Calculated properties

Cu (copper) (space group #225), Pd solute atom at the (111) surface, top-layer Pd_Cu substitution midway between A steps, unreconstructed (557) vicinal with 12.4 Å wide terraces, 1 Pd per 7.6 Å of step | DFT-PBEsol | perpendicular distance d⊥ above the bulk-terminated terrace 0.05 Å | closest Pd-Cu contact 2.55 Å
Rh (space group Fm-3m), solute Ru on the (111) surface, unreconstructed, with the B step (close-packed, with a triangular microfacet), on the vicinal (332) surface with terraces 12.3 Å wide, one Ru per 8.0 Å of step, with Ru as an adatom on the terrace, in an hcp hollow | DFT-PBEsol | perpendicular distance d⊥ above the bulk-terminated terrace 1.59 Å | closest Ru-Rh contact 2.33 Å
RuAl (ruthenium monoaluminide) (space group #221), adsorbed C* on the (110) facet, surface: vicinal (5 4 -1), unreconstructed, step direction: [1-11], terrace width: 10.9 Å, coverage: 1 C per 10.3 Å of step, site: terrace center, Ru neighbors: 2 (terrace) | DFT-PBEsol | perpendicular distance d⊥ above the bulk-terminated terrace 1.12 Å | closest C-Ru contact 1.84 Å
Ir (iridium) (space group #225), adsorbed N* on the (111) facet, surface: vicinal (332) (unreconstructed), step: B (close-packed, triangular microfacet), terrace width: 12.5 Å, coverage: 1 N/8.1 Å of step, site: mid-terrace fcc hollow, coordination: 3 Ir_terrace | DFT-PBEsol | perpendicular distance d⊥ above the bulk-terminated terrace 1.19 Å | closest N-Ir contact 1.96 Å